Calculated properties

Formula; Space group; System; Method; Remark; Result
Na2CdZrO4 (sodium cadmium zirconium oxide); I-4; -; r2SCAN; -; "ρ_calc 4.039 g cm⁻³; mean NN distance 2.086 Å; cell length a 5.163 Å; length of lattice vector c 9.673 Å; average Na-site bond length (4 nearest neighbors) 2.313 Å"
AgAuGa4 intermetallic; P4/mmm; -; PBEsol; -; average volume per atom 19 Å³ per atom
Zn3S2Se; Immm; -; PBEsol; -; D(E) averaged from about 0.2 eV below to about 0.2 eV above E_F 0.206 states/eV per atom
LaSbAs2O8; I-4; -; MACE-MPA-0+D3(BJ) (machine-learned potential); -; highest Γ-point phonon frequency of the simulation cell 773.2 cm^-1
ZrNiCuAl intermetallic; F-43m; -0.75% biaxial strain in the (001) plane; PBEsol; without LO-TO splitting; maximum zone-center phonon frequency (no LO-TO splitting) 285 cm^-1
InGa2BAs4; R3m; -2.4% biaxial strain in the (0001) plane, other dimensions held; optB86b-vdW; -; D(E) averaged from about 0.2 eV below to about 0.2 eV above E_F 0.034 states/eV per atom
YCuIn intermetallic; P6_3/mmc; on the lattice of ScCuIn; r2SCAN; -; ρ_0λ along c 6.261 10⁻¹⁶ Ω m²
Y2Cu3In intermetallic; Cm; -; MACE-MPA-0 (machine-learned potential); -; "VRH shear modulus G 17.96 GPa; VRH Young's modulus 49.62 GPa; Poisson's ratio (Hill) 0.382; longitudinal wave velocity of the polycrystalline aggregate 3.750 km s⁻¹; polycrystalline transverse sound velocity 1.641 km s⁻¹; θ_D from elastic constants 203.1 K"